Eu3GdAl8 (R3m) by r²SCAN => total magnetic moment per atom 0.00 μ_B/atom
monoclinic Ag2CrZr2S6 (No. 13) by r²SCAN => total magnetic moment per atom 0.00 μ_B/atom
tetragonal GdBiO2I2 (No. 99) by r²SCAN+rVV10 => avg. Bader charge (Gd) 2.08 e, avg. Bader charge (Bi) 1.79 e, avg. Bader charge (O) -1.31 e, avg. Bader charge (I) -0.62 e
marcasite-type RuP2 by r²SCAN => bulk modulus divided by modulus of rigidity 1.31, longitudinal acoustic velocity 8.08 km s⁻¹, shear wave velocity 4.96 km s⁻¹, average speed of sound 5.48 km s⁻¹, θ_D 668 K, glass limit of κ_lat 1.7 W m⁻¹ K⁻¹
tetragonal La2YAg5 (No. 139) by r²SCAN => L* 79, CIELAB a* 0.00, CIE 1976 b* coordinate 10, chroma C* 10
tetragonal Fr2MnF4 (No. 139) by r²SCAN+SOC => MAE density 0.063 MJ/m³, magnetic anisotropy ΔE 0.057 meV per magnetic atom
La2Te4SO14 (P-1) by r²SCAN => 5d-projected electron count per La site in the occupied bands 1.1, lanthanum 5d band centre (filled states only, valence band top at zero) -3.03 eV, 4f-projected electron count per La site in the occupied bands 0.2, lanthanum 4f band centre (filled states only, valence band top at zero) -1.99 eV, 5s-projected electron count per Te site in the occupied bands 1.4, tellurium 5s band centre (filled states only, valence band top at zero) -7.93 eV
hexagonal ZrPdAl (No. 189) by r²SCAN => unscreened free-carrier plasma energy ħω_p 2.79 eV, smallest principal Drude plasma energy ħω_p 1.11 eV, lowest-energy plasmon 15.83 eV, percentage of solar radiation absorbed by an opaque slab 43 %, VLT (10 nm film) 18 %, spectral width of the hyperbolic regime 0.24 eV